Computed values

| compound | space group | system | functional | remark | result |
|---|---|---|---|---|---|
| an isolated pair of neutral Mg and Zr atoms | - | lowest electronic state found, head-on collision, by centre-of-mass energy | scalar-relativistic r²SCAN | not checked against measurements | distance of closest approach at 300 eV 0.717 Å; distance of closest approach at 1000 eV 0.4978 Å; distance of closest approach at 3000 eV 0.3252 Å |
| dissociation step *CC(O)CHC(C)O → *CHC(C)O + *CCO on O/Rh(211) with 5.6 O atoms per nm² already on the surface | - | surface cell area 1.07 nm² | harmonic transition-state theory on optB88-vdW//rev-vdW-DF2 | the same calculation in rev-vdW-DF2 missed its lab check on clean surfaces' barriers; the layer rearranges into a higher form than its reference, and a lower one may exist; the search may have missed a lower arrangement of the layer | log10(kf/s⁻¹) at 200 °C 4.7; log10(kf/s⁻¹) at 300 °C 6.3; log10(kf/s⁻¹) at 400 °C 7.4; log₁₀(k_−1/s⁻¹), reverse step, per site with θ = 1 for each reacting adsorbate, T = 300 °C 3.0 |
| GeAsSe | Pnna | Br on Se's site | r²SCAN+rVV10 | - | net atomic charge of Br from Bader analysis, defect charge state +1 -0.39 e; net atomic charge of Br from Bader analysis, defect charge state -1 -0.47 e |
| elementary step *BO → *B + *O on the Si-terminated (111) surface of NiSi2 | - | - | optB88-vdW//rev-vdW-DF2 | not checked against measurements | energy change of the surface reaction, each species adsorbed on its own 1.69 eV |
| a-SiBCN containing 8 at.% H (Si28B24N54C8H10 cell) | - | one NH3 molecule, at the limiting constriction of one cell, ringed by 3 Si, 4 B, 1 C and 6 N atoms, centre 1.67 Å from the nearest atom of the unperturbed matrix, nearest contact H–N at 1.84 Å | r²SCAN+rVV10 | the glass is a bond-switching model; for the intact gas, which may also react with the glass; a lower path may be missing | jump distance 4.5 Å; Δr_max of the glass atoms (initial to final state of the jump) 0.8 Å; single-hop migration barrier from the shallower site (coarser settings) 1.80 eV; barrier height of that single hop above the lower of its two minima, at coarser numerical settings 2.17 eV |
| alpha-Al2O3 | R-3c | Si on Al's site next to a vacancy of Al, charge -1, spin 1/2, about C1 symmetry, nucleus: Si with 6 O at 1.75 to 1.88 Å, part of the defect, 5.48 Å from the atom with the most spin | r²SCAN on HSE06 geometries | the isotropic part lacks core polarization | A_iso(²⁹Si) 0.31 MHz; anisotropic ²⁹Si hyperfine constant b (A∥ = a + 2b) -0.09 MHz |
| amorphous InGaZnO4 generated with a cooling rate of 3 K/ps | - | O atom (bonded to 3 In and 1 Zn; to 4 In without the defect; 3.20 Å from the defect) at an O vacancy (charge +2; the missing O was bonded to 1 In, 1 Ga and 2 Zn; nearest metals Zn at 2.2 Å, In at 2.5 Å, Ga at 2.7 Å, Zn at 3.0 Å and In at 3.5 Å) | DFT-r2SCAN | not checked against measurements; a learned potential made the glass; includes a lasting rearrangement of the glass; without the cell's charged background, about 0.2 eV higher per unit of positive charge; with the core hole its sign may differ | initial-state contribution to the O 1s binding energy shift from the average over O atoms in the defect-free film 0.50 eV; initial-state ΔBE(O 1s) vs. the same atom without the defect -0.27 eV |
| monoclinic Ga2O3 | - | In_{Ga}, octahedral Ga position, charge q = 0, defect density 1e20 cm⁻³ | HSE06 (partly with r²SCAN force constants) + T-matrix and Boltzmann transport | the same calculation in r2SCAN missed its lab check | average inverse relaxation time for phonon-defect scattering at 1.5 THz (mass term only) 0.21 ns⁻¹; average inverse relaxation time for phonon-defect scattering at 2 THz (mass term only) 0.93 ns⁻¹; average inverse relaxation time for phonon-defect scattering at 3 THz (mass term only) 9.2 ns⁻¹; average inverse relaxation time for phonon-defect scattering at 4 THz (mass term only) 26 ns⁻¹; average inverse relaxation time for phonon-defect scattering at 6 THz (mass term only) 14 ns⁻¹ |
| amorphous ternary oxide containing indium and zinc in a mole ratio of 1 to 3 | - | O atom (bonded to 1 In and 3 Zn; to 3 Zn without the defect; 3.71 Å from the defect) at interstitial H (charge -1; as a hydroxyl; nearest metals Zn at 2.4 Å, In at 2.5 Å, Zn at 2.6 Å, In at 2.6 Å and Zn at 2.8 Å) | LAK on r²SCAN geometries | such values missed their lab check; a learned potential made the glass; metals trap two of the electrons, and in HSE06 such forms are almost never as stable as charge +1; includes a lasting rearrangement of the glass | nuclear quadrupole coupling constant C_Q of ¹⁷O 1.29 MHz |
| GaAs | F-43m | interstitial Cu at the intrinsic stacking fault on (111), charge +1 | PBEsol on rescaled r²SCAN geometries (VASP) | not checked against measurements; uncertain by about 0.005 eV from the potential step across the fault | minimum segregation energy over sites in the planar fault, for the side of the polar fault on which the defect has the lower energy, negative if bound to the fault -0.036 eV |
| step from cyclo[C(CHCH3)CHCHCHCHCH]* and O* (initial state) to cyclo[C(CHCH2)CHCHCHCHCH]* and OH* (final state) on the Ru(10-11) facet | - | - | rev-vdW-DF2 | - | C-H separation at the saddle point for the dissociating bond 1.43 Å; hydrogen-oxygen distance in the activated complex (bond being formed) 1.35 Å; imaginary frequency of the transition state (magnitude, rigid slab) 1462 cm^-1; net atomic Bader charges summed over the adsorbate in the transition state -1.24 e; ZPE difference between transition state and initial state -0.15 eV |
| CF3CH=CF2 → CF2CHCF2 + F (gas phase) | - | parent molecule: 1,1,3,3,3-pentafluoropropene | r²SCAN-D4//ωB97X-D3(BJ) | not checked against measurements | bond dissociation energy at 0 K 4.79 eV |
| ordered Hf0.5Zr0.5O2 | Pc | V_{O}-H_{i}, chemically ordered alloy, most stable configuration at every charge state | DFT-r2SCAN | one charge would lose its carrier to a band; not checked against measurements | (2−/3−) defect level above the top of the valence band 4.63 eV; pressure coefficient of the (-2/-3) transition level relative to the valence band maximum 13 meV/GPa; pressure dependence of the (-2/-3) level depth below EC, d(EC − ET)/dP 0 meV/GPa |
| Hf2Ni2Sn | P4/mbm | - | r²SCAN with spin–orbit coupling | not checked against measurements; the phonons aren't converged; the lattice has imaginary phonons at 295 K in one or more functionals | ρ₀λ product along a (constant mean free path approximation) 40.8 ×10⁻¹⁶ Ω m²; product of bulk resistivity and electron mean free path for current along c, with constant mean free path 8.00 ×10⁻¹⁶ Ω m²; ρλ averaged over directions at constant λ 17.2 ×10⁻¹⁶ Ω m² |
| wurtzite AlN | P63mc | As on N's site, charge +1, spin 1/2, about C3v symmetry, nucleus: Al with 4 N at 1.86 to 1.93 Å, 4.77 Å from the atom with the most spin, mean of 3 alike | DD-PBE0 on HSE06 geometries | the sign means little, as η is near 1 | aluminum-27 nuclear quadrupole coupling eQV_zz/h -5.94 MHz |
| gaseous ZnCl(NEtMe) | - | name: chloro(ethylmethylamido)zinc | ωB97X-D3(BJ) | - | Hirshfeld atomic charge of Zn 0.53 e; Hirshfeld atomic charge of Cl -0.31 e; stockholder (Hirshfeld) charge on the ethyl(methyl)amido ligand -0.21 e |
| Zr + Pd system (two neutral atoms in free space) | - | lowest-lying state found, central collision (b = 0), energy in the centre-of-mass frame | scalar-relativistic CCSD(T) | not checked against measurements | distance of closest approach at 1 eV 1.774 Å; distance of closest approach at 3 eV 1.704 Å; distance of closest approach at 10 eV 1.561 Å; distance of closest approach at 30 eV 1.373 Å; distance of closest approach at 100 eV 1.131 Å; distance of closest approach at 300 eV 0.911 Å |
| hydroxylated α-cristobalite SiO2(101) with 4.9 single silanols per nm² | - | reaction O-H* + SiMe3Cl + NMe3 → O-SiMe3* + NMe3·HCl (first ligand exchange), 1.63 nm² surface cell | r²SCAN+rVV10 | - | formed Si-O bond length in the final state (FS) 1.67 Å |
| gaseous Se(NHMe)2⁺ | - | doublet, cation of: bis(methylamido)selenium | ωB97X-D3(BJ) | - | zero-point energy correction 2.976 eV |
| a free-standing (001) film of 6 cation layers cut from brookite (Pbca) TiO2 | - | indexed on a 9.2 × 5.4 × 5.1 Å cell, with 2 × (O replaced by NH) on each face per 50 Å² cell | r²SCAN+rVV10 | not checked against measurements; sensitive to the arrangement of H | absolute electrostatic potential energy difference between the vacuum regions on either side of the slab 0.01 eV; IE shift vs. bare film (from bulk Ev, avg. of both faces) -0.72 eV |
| the gas-phase reaction W(NEtMe)6 → W(NEtMe)5 + NEtMe | - | - | r²SCAN-D4//PBE0-D3(BJ) | not checked against measurements | BDE at 298 K 211.2 kJ/mol |
| dissociative electron attachment to gas-phase MoOClBr yielding Br⁻ and MoOCl | - | - | CCSD(T)//ωB97X-D3(BJ) | not checked against measurements; some of this molecule's thresholds have a large triples correction | reaction threshold energy from thermochemistry at 0 K 0.48 eV |
| a-HfO2 with an OH site density of 6.7 sites/nm² | - | reaction O-H* + HfCp(NMe2)3 → O-Hf(C5H5)(NMe2)2* + HNMe2 (HfCp(NMe2)3 = (cyclopentadienyl)tris(dimethylamido)hafnium) at a full inhibitor layer of bis(dimethylamino)dimethylsilane (bound by SiMe2(NMe2)2 + H* → SiC4H12N* + C2H7N; 1.7 per nm²), 1.19 nm² periodic slab, gas held at 10 Pa | transition-state theory on r²SCAN+rVV10 | not checked against measurements; a product has no bond to the surface, and might desorb; a surface atom is drawn up, over an unknown barrier; one patch of a glass that a learned potential made; with estimated vibrations | base-10 logarithm of the reverse rate coefficient in s⁻¹ at 250 °C 4.7 |
| YCoSi2 | Cmcm | r²SCAN geometry, c < a < b setting | DFT-r2SCAN | - | ρ₀λ product along a (constant mean free path approximation) 11.2 ×10⁻¹⁶ Ω m²; b-axis ρ₀λ figure of merit in the constant-mean-free-path approximation 33.0 ×10⁻¹⁶ Ω m²; product of bulk resistivity and electron mean free path for current along c, with constant mean free path 8.62 ×10⁻¹⁶ Ω m²; ρ·λ (constant-MFP model, with ρ taken as 3/Tr σ) 12.7 ×10⁻¹⁶ Ω m² |